Computed values

- spinel CdAl2O4: r2SCAN0 static dielectric constant 9
- KZrSnF7 (Pmna): PBE0 static dielectric constant 14